Simulation summary

According to r2SCAN+rVV10, a free-standing HfO2 slab (parent phase: polar orthorhombic Pca21, orientation: (100), cation layers: 6) (c-axis polarization, clean 1×2 cell, 2 substitutional Sc on Hf and 1 O vacancy per 51 Å² cell, dopants at mid-thickness) (remark: not checked against measurements; the doped film is only metastable) has an average effective coordination number of Sc of 5.5, an average length of the bonds formed by scandium of 2.095 Å, a mean net atomic charge of Sc from Bader analysis of 2.09 e, a closest Sc···Sc contact distance of 3.67 Å, a shortest Sc–vacancy distance d(Sc–V_O) of 2.22 Å and an average change in bond vectors far from the dopants of 0.13 Å.

At the r2SCAN+rVV10 level, an unsupported (-111) nanosheet comprising 6 cationic layers of m-Hf0.5Zr0.5O2 (P21/c) (Sc-doped on Hf sites, 2 Sc and 1 O vacancy per 44 Å² cell, Hf and Zr alternating by plane, bare, dopants in the second cation layer) (remark: not checked against measurements; includes a move of the O vacancy to the surface) shows an average effective coordination number of Sc of 6.6, an average length of the bonds formed by scandium of 2.171 Å, a mean net atomic charge of Sc from Bader analysis of 2.12 e, a closest Sc···Sc contact distance of 3.39 Å, a shortest Sc–vacancy distance d(Sc–V_O) of 4.50 Å and an average change in bond vectors far from the dopants of 0.05 Å.